BEEF-vdW predicts that Zn8AgAu [P2/m] (on the lattice of Ni8AgAu) has a DOS near E_F (about ±0.2 eV) of 0.268 states/eV per atom. PBEsol gives K3La2YTe6 [C2/m] a static k value of 13. PBEsol predicts that AuRu2Y3 [P4/mmm] has a lowest optical phonon frequency at Γ (imaginary shown as negative) of 58.13 1/cm. PET-OMat-S (machine-learned potential) gives LiN3 [C2/m] a volume per atom of 11 Å3/atom.